DFT results

According to HSE06, interstitial O in amorphous In-Ga oxide (In:Ga = 1:2) (at a site where it rests at charge 0 as a peroxide ion, with O bonded to Ga at 1.95 Å, In at 2.18 Å, and O bonded to In at 2.14 Å, In at 2.15 Å) (remark: a learned potential made the glass; not checked against measurements, and a related check on crystals missed; a single hole may be bound too weakly; one site in one model; includes a lasting rearrangement of the glass) has an effective correlation energy U of -1.34 eV. At the HSE06 level, H interstitial near the Si(110) interface with SiO2 (0.0 Å into Si, measured from interface 2, 1 O bonds (q = +1), 1 Si bonds (q = -1)) (remark: one site in one model; a charge may be bound only by the small cell; its depth differs with its charge; this method missed its lab check) shows an effective correlation energy U (charge 0) of -0.59 eV. According to HISS, an N vacancy near the interface of Si3N4 on the polar faces of GaN (6.0 Å deep in GaN from interface 2, the N-polar (000-1) face of GaN in contact with Si3N4, 4-fold Ga coordinated) (remark: one site in one model; the same calculation in HSE06 missed its lab check) has an effective correlation energy U (charge +2) of -0.03 eV, an effective correlation energy U (charge +1) of 2.78 eV and an effective correlation energy U (charge 0) of 0.08 eV. According to r2SCAN, an O vacancy near the interface of Si4O5N2 on Si(001) (3.4 Å into the amorphous Si4O5N2 from interface 2, at a site bonded to 2 Si) (remark: one site in one model; the same calculation in HSE06 missed its lab check) has an effective correlation energy U (charge +1) of -1.13 eV. According to HSE06, interstitial molecular O2 in amorphous In-Ga-Zn-O with In:Ga:Zn of 4:2:3 (mean over sites beside voids) (remark: a learned potential made the glass; not checked against measurements, and a related check on crystals missed) has an effective correlation energy U of 0.51 eV. At the r2SCAN level, a vacant N site near the interface of SiO2 on Si3N4 (within a-Si3N4, 1.1 Å beyond interface 2, first shell of 3 Si) (remark: one site in one model; the defect moves or rebonds away from this site; the same calculation in HSE06 missed its lab check) shows an effective correlation energy U (charge 0) of 0.51 eV. At the HISS level, interstitial H near the interface of Si0.5Ge0.5 on Si(001) with the Si0.5Ge0.5 coherently strained (7.4 Å into Si0.5Ge0.5 from interface 1, bonded to 1 Ge + 1 Si at charge +1 and to 1 Si at charge -1) (remark: one site in one model; the same calculation in HSE06 missed its lab check) shows an effective correlation energy U (charge 0) of -0.73 eV. At the TASK level, near-interface As_In in an Al2O3/InAs(001) stack with an In-terminated InAs surface (6.8 Å into the InAs from interface 1, the upper cation-terminated (001) face of InAs against Al2O3, at a site bonded to 4 As) (remark: one site in one model; the same calculation in HSE06 missed its lab check) shows an effective correlation energy U (charge +1) of 0.14 eV. According to r²SCAN+rVV10, near-interface V_O, amorphous HfO2 on 1L MoS2 (within a-HfO2, 4.2 Å beyond interface 1, first shell of 3 Hf) (remark: one site in one model; a lower structure may be missing; the same calculation in HSE06 missed its lab check) has an effective correlation energy U (charge +1) of 0.02 eV. At the HSE06 level, interstitial molecular O2 in amorphous In-Ga-Zn-O with In:Ga:Zn of 5:1:6 (site beside a cavity, triplet O2 when q = 0, no metal–O bond at either end) (remark: a learned potential made the glass; not checked against measurements, and a related check on crystals missed; one site in one model; includes a lasting rearrangement of the glass) shows an effective correlation energy U of 0.39 eV. According to HSE06 (relaxed in HSE06), N_O in amorphous In-Ga-Zn-O (In:Ga:Zn = 1:3:2) (O site originally coordinated by two Ga at 1.86 and 1.89 Å and one In at 2.19 Å) (remark: a learned potential made the glass; not checked against measurements, and a related check on crystals missed; one site in one model; includes a lasting rearrangement of the glass) has an effective correlation energy U of -0.93 eV. According to TASK, V_O near the a-Al2O3/bixbyite-In2O3(001) interface (4.7 Å into the bixbyite In2O3 from interface 1, at a site bonded to 4 In) (remark: one site in one model; the same calculation in HSE06 missed its lab check) has an effective correlation energy U (charge +1) of 0.12 eV. At the HISS level, an O vacancy near the interface of SiO2 on 4H-SiC(1-100) (3.2 Å into the amorphous SiO2 from interface 2, at a site bonded to 2 Si) (remark: one site in one model; not converged with the cell's size; the same calculation in HSE06 missed its lab check) shows an effective correlation energy U (charge +1) of -1.10 eV. According to r2SCAN, interstitial O in non-crystalline In-Zn oxide of metal ratio In:Zn = 2:1 (at a site where it rests at charge 0 as a peroxide ion, with O bonded to Zn at 2.02 Å, In at 2.31 Å, and O bonded to In at 2.12 Å, Zn at 2.15 Å, Zn at 2.16 Å) (remark: a learned potential made the glass; not checked against measurements, and a related check on crystals missed; a single hole may be bound too weakly; one site in one model; a lower form of another sort isn't counted) has an effective correlation energy U of -0.55 eV. According to TASK, an O vacancy near the interface of SiO2 on GaN(1-100) (5.4 Å into the amorphous SiO2 from interface 2, at a site bonded to 2 Si) (remark: one site in one model; the same calculation in HSE06 missed its lab check) has an effective correlation energy U (charge +1) of -0.86 eV. According to HSE06, interstitial oxygen near the interface between amorphous HfO2 and the underlying amorphous In3GaZn2O8 (1.8 Å into the amorphous In3GaZn2O8 from interface 1, bonded to 1 Hf + 1 O at charge +2, bonded to 1 Hf + 2 Zn at charge -2) (remark: one site in one model; its depth differs with its charge; this method missed its lab check) has an effective correlation energy U (charge +1) of -0.06 eV, an effective correlation energy U (charge 0) of 1.53 eV and an effective correlation energy U (charge -1) of -0.78 eV. At the r2SCAN level, N_O in amorphous In-Ga-Zn-O (In:Ga:Zn = 3:1:1) (oxygen position formerly bound to one zinc (1.91 Å) and two indium atoms (2.02, 2.03 Å)) (remark: a learned potential made the glass; not checked against measurements, and a related check on crystals missed; a single hole may be bound too weakly; one site in one model) shows an effective correlation energy U of 0.14 eV. According to r2SCAN, an O vacancy near the interface of monoclinic HfO2(001) on amorphous SiO2 (0.5 Å into the monoclinic HfO2 from interface 2, at a site bonded to 2 Hf + 1 Si) (remark: one site in one model; the same calculation in HSE06 missed its lab check) has an effective correlation energy U (charge -1) of 0.59 eV. According to r2SCAN, one N atom replacing one O atom in amorphous In-Ga oxide (In:Ga atomic ratio 2:1) (site: O, original bond lengths: O–Ga 1.92 and 1.93 Å, O–In 2.12 and 2.17 Å) (remark: a learned potential made the glass; not checked against measurements, and a related check on crystals missed; a single hole may be bound too weakly; one site in one model) has an effective correlation energy U of 0.03 eV. At the HSE06 level, interstitial O near the interface of amorphous HfO2 on amorphous InGaZn4O7 (1.2 Å into the amorphous HfO2 from interface 1, bonded to 2 O at charge +2, bonded to 2 Hf + 1 Zn at charge -2) (remark: one site in one model; includes a wider rearrangement of the stack; the defect moves or rebonds away from this site; this method missed its lab check) shows an effective correlation energy U (charge -1) of -0.49 eV. According to HSE06, interstitial oxygen near the interface between amorphous Al2O3 and the underlying amorphous InGaZnO4 (2.3 Å into the amorphous Al2O3 from interface 1, bonded to 1 Al + 1 In + 1 O at charge +1, bonded to 2 Al + 1 In at charge -2) (remark: one site in one model; includes a wider rearrangement of the stack; the defect moves or rebonds away from this site; not converged with the cell's size; this method missed its lab check) has an effective correlation energy U (charge 0) of 0.70 eV and an effective correlation energy U (charge -1) of -0.34 eV. According to DD-PBE0, N on O's site in amorphous Ga-Zn oxide (Ga:Zn = 1:1) (at an O site originally bonded to Ga at 1.89 Å, Zn at 1.94 Å, Zn at 1.97 Å, Zn at 2.05 Å) (remark: a learned potential made the glass; not checked against measurements, and a related check on crystals missed; a single hole may be bound too weakly; one site in one model) has an effective correlation energy U of -0.23 eV. At the HSE06 level, STHs (O-O peroxide defect, q = +2) in a-In-Ga-O (In/Ga = 1/1) (in a few-Å radius around an O site at the VB edge, original nearest neighbors Ga 1.82 Å, Ga 1.88 Å, In 2.26 Å) (remark: a learned potential made the glass; not checked against measurements, and a related check on crystals missed; a single hole may be bound too weakly; one site in one model) shows an effective correlation energy U of -0.51 eV. According to HISS, interstitial molecular O2 in amorphous In-Ga-Zn-O with In:Ga:Zn of 2:3:1 (site beside a cavity, triplet O2 when q = 0, no metal–O bond at either end) (remark: a learned potential made the glass; not checked against measurements, and a related check on crystals missed; one site in one model) has an effective correlation energy U of -0.07 eV.